DFT results

formula	case	theory	remark	result
reaction Rh(acac)(cod)* → Rh(cod)* + acac* on Rh(211) precovered with 1.1 acac per nm²	1.78 nm² cell, acac: acetylacetonate, cod: 1,5-cyclooctadiene	r²SCAN+rVV10//rev-vdW-DF2	the same calculation in rev-vdW-DF2 missed its lab check on clean surfaces' barriers; the barrier may be far too high, as the path may not begin at the reactant's lowest pose; the slab's lower magnetic state isn't used	forward activation barrier from the adsorbed reactant 1.69 eV; transition-state energy referenced to the vapour-phase reactant -2.51 eV
the reaction CH3OH* → CH3O* + H* on Mo(110) precovered with 1.8 CH2CHCHCH2 per nm²	1.12 nm² cell	rev-vdW-DF2	this method missed its lab check on clean surfaces' barriers; the layer has a lower arrangement that the search missed	forward activation barrier from the adsorbed reactant 0.08 eV; reverse activation energy relative to the separately adsorbed products 1.75 eV; ΔΔE_TS (covered − clean, each vs. gas phase) -0.05 eV
breakdown of CHCHC already adsorbed on iridium (100) into CHC* and CH*	-	rev-vdW-DF2	this method missed its lab check	forward activation barrier from the adsorbed reactant 1.01 eV
surface reaction CH3CH2OH_ads → CH3CHOH_ads + H_ads on Ru(0001) with 5.9 × 10¹⁴ cm⁻² of preadsorbed Cl	1.02 nm² cell	rev-vdW-DF2	this method missed its lab check on clean surfaces' barriers	forward activation barrier from the adsorbed reactant 0.93 eV; reverse activation energy relative to the separately adsorbed products 0.63 eV; ΔΔE_TS (covered − clean, each vs. gas phase) 0.15 eV